Simulation summary

Calculations on BHF2* → BHF* + F* on Rh(100) with harmonic transition-state theory on RPBE//rev-vdW-DF2 (remark: the path may rise further; only an estimate, as no saddle converged; further bonds break past the saddle) yield a log10 of the forward rate constant in s⁻¹ (200 °C) of 2.3, a log10 of the forward rate constant in s⁻¹ (300 °C) of 4.0, a log10 of the forward rate constant in s⁻¹ (400 °C) of 5.3 and a log10 of the reaction probability per collision from the gas (300 °C) of -10.9.
With harmonic transition-state theory on RPBE//rev-vdW-DF2, we obtain for the surface reaction Co(CH2CHCH2)(CO)3(ads) → Co(CH2CHCH)(CO)3(ads) + H(ads) on Co/Si-terminated CoSi(100) initially covered with CH2CHCH2 at 2.6 per nm² (1.56 nm² cell) (remark: may be too fast, as any rise to the separated fragments isn't counted; the reactant is unbound in this method, so this means little) a log10 of the forward rate constant in s⁻¹ (200 °C) of 12.5, a log10 of the forward rate constant in s⁻¹ (300 °C) of 12.9 and a log10 of the forward rate constant in s⁻¹ (400 °C) of 13.1.
Calculations on the reaction Co(tmeda)Cl* → CoCl* + tmeda* on Co(0001) (tmeda: tetramethylethylenediamine) with harmonic transition-state theory on RPBE//rev-vdW-DF2 (remark: a pose with a barely broken bond is lower; no saddle, and the path may rise further) yield a log10 of the forward rate constant in s⁻¹ (200 °C) of 2.4, a log10 of the forward rate constant in s⁻¹ (300 °C) of 4.4 and a log10 of the forward rate constant in s⁻¹ (400 °C) of 5.7.
Calculations on decomposition of adsorbed CH3C to adsorbed CH3 and adsorbed atomic carbon on Al-terminated NiAl(100) with harmonic transition-state theory on r²SCAN+rVV10//rev-vdW-DF2 (remark: the same calculation in rev-vdW-DF2 missed its lab check on barriers) yield a log10 of the forward rate constant in s⁻¹ (200 °C) of -1.4, a log10 of the forward rate constant in s⁻¹ (300 °C) of 1.1, a log10 of the forward rate constant in s⁻¹ (400 °C) of 2.8 and a log10 of the backward rate constant in s⁻¹ (300 °C, per site at unit coverages) of -6.6.
Calculations on scission of SiH3CH3* into CH3* and SiH3* on Si-terminated WSi2 (112) in its tetragonal form, precovered with 8.0 Cl atoms per nm² (1.24 nm² cell) with harmonic transition-state theory on rev-vdW-DF2 (remark: this method missed its lab check on clean surfaces' barriers; the surface itself rearranges; the layer rearranges into a lower form than its reference; the layer has a lower arrangement that the search missed; counts from the reactant's rearranged layer; the top may be too high, as its layer is in a higher form than the reactant's; may include a further rebuilding of the surface; only an estimate, as no saddle converged) yield a log10 of the forward rate constant in s⁻¹ (200 °C) of -22.4, a log10 of the forward rate constant in s⁻¹ (300 °C) of -16.8 and a log10 of the forward rate constant in s⁻¹ (400 °C) of -12.8.
With harmonic transition-state theory on RPBE//rev-vdW-DF2, we obtain for the reaction of adsorbed CH3OH with adsorbed F to give adsorbed CH3O and adsorbed HF on Ru(0001) pre-covered with 11.8 F atoms per nm² (1.02 nm² cell) (remark: only an estimate, as no saddle converged) a log10 of the forward rate constant in s⁻¹ (200 °C, per site at unit coverages) of -0.4, a log10 of the forward rate constant in s⁻¹ (300 °C, per site at unit coverages) of 1.9 and a log10 of the forward rate constant in s⁻¹ (400 °C, per site at unit coverages) of 3.6.
With harmonic transition-state theory on optB88-vdW//rev-vdW-DF2, we obtain for the reaction Ni(CH3NC(CH3)NCH2)(Me-amd)* → Ni(Me-amd)* + CH3NC(CH3)NCH2* on Al-terminated Ni2Al3(10-11) (Me-amd: N,N'-dimethylacetamidinate) (remark: the same calculation in rev-vdW-DF2 missed its lab check on barriers) a log10 of the forward rate constant in s⁻¹ (200 °C) of 4.4, a log10 of the forward rate constant in s⁻¹ (300 °C) of 6.1, a log10 of the forward rate constant in s⁻¹ (400 °C) of 7.3 and a log10 of the backward rate constant in s⁻¹ (300 °C, per site at unit coverages) of -0.2.
With harmonic transition-state theory on RPBE//rev-vdW-DF2, we obtain for the reaction MoH2Cp2* + H* → MoH2(Cp)* + CpH* on Mo(321) precovered with 10.8 H per nm² (1.67 nm² cell) (remark: an adsorbate's ring lies on the surface, and has nearly left its metal; a lower path, on which other bonds change too, may exist; only an estimate, as no saddle converged; may be too fast, as any rise to the separated fragments isn't counted) a log10 of the forward rate constant in s⁻¹ (200 °C, per site at unit coverages) of -4.0, a log10 of the forward rate constant in s⁻¹ (300 °C, per site at unit coverages) of -0.9 and a log10 of the forward rate constant in s⁻¹ (400 °C, per site at unit coverages) of 1.3.